Calculated properties

Crystal	System	Method	Remark	Result
Be–Si pair (neutral atoms, isolated)	b = 0 trajectory on the lowest electronic state found, as a function of relative translational energy	scalar-relativistic MP2	not checked against measurements	distance of closest approach at 1 eV 1.629 Å; distance of closest approach at 3 eV 1.496 Å; distance of closest approach at 10 eV 1.234 Å; distance of closest approach at 30 eV 0.911 Å; distance of closest approach at 100 eV 0.621 Å; distance of closest approach at 300 eV 0.4236 Å
the gas-phase reaction Te(vinyl)2 → Te(vinyl) + vinyl	-	r2SCAN-D4//PBE0-D3(BJ)	not checked against measurements	DH_298 (bond dissociation enthalpy) 239.0 kJ/mol
amorphous InGaZnO4 of low density (5.53 g/cm³)	O atom (bonded to 1 In and 2 Ga; 2.88 Å from the defect) at interstitial H (charge +1; as a hydroxyl; nearest metals Ga at 2.3 Å, Ga at 2.3 Å, Zn at 2.5 Å, In at 2.9 Å and In at 3.0 Å)	HSE06 on r2SCAN geometries	such values missed their lab check; a learned potential made the glass; includes a lasting rearrangement of the glass	NQCC C_Q for ¹⁷O 5.34 MHz
wurtzite Ga0.75Sc0.25N with La on 4.17% of the cation sites	stress-free, one quasi-random Ga34Sc12La2N48 cell	PBEsol	the same calculation in r2SCAN+rVV10 missed its lab check	ε∞ (E ⊥ c) 6.40; extraordinary component of the high-frequency dielectric tensor, E ∥ c 6.53
gaseous Si5H12	name: neopentasilane	ωB97M-V//ωB97X-D3(BJ)	-	Si 3p contribution to the orbital occupied by the extra electron at the optimized anion geometry 53 %; Si 3s contribution to the orbital occupied by the extra electron at the optimized anion geometry 29 %; H 1s contribution to the orbital occupied by the extra electron at the optimized anion geometry 12 %; weight of the relaxed anion's excess-electron orbital outside the span of the occupied free-atom shells 7 %; root-mean-square radius of the excess electron's orbital at the optimized anion geometry 2.7 Å
tBuCOOH adsorbed on bare Mo(110)	molecular adsorption, coverage 0.89 nm⁻²	vdW-DF2	the same calculation in r2SCAN+rVV10 missed its lab check	adsorption energy, negative when adsorption is favourable -1.26 eV
bare Re(0001) surface	etch step NF3(g) → F (on 1 Re) + NF2 (on 1 Re) (NF3 breaking its N-F bond), 1.05 nm² slab cell	r2SCAN+rVV10	-	Bader charge of the reacting Re atom at the transition state -0.01 e; Bader charge of the reacting N atom at the transition state 0.57 e; Bader charge of the reacting F atom at the transition state -0.35 e
free-standing (100) slab of tetragonal (P42/nmc) HfO2 with 8 cation layers	H2O adsorbed on both surfaces at 5 per 37 Å² each, indexed to lattice parameters 3.6, 3.6 and 5.2 Å	r2SCAN+rVV10	not checked against measurements; it may have no barrier to the lower form; only metastable	interlayer relaxation between cation layers 1 and 2 relative to the bulk (numbered from the surface, averaged over both faces) -10.5 %; interlayer relaxation between cation layers 2 and 3 relative to the bulk (numbered from the surface, averaged over both faces) 7.0 %; interlayer relaxation between cation layers 3 and 4 relative to the bulk (numbered from the surface, averaged over both faces) -1.7 %; interlayer relaxation between cation layers 4 and 5 relative to the bulk (numbered from the surface, averaged over both faces) 1.3 %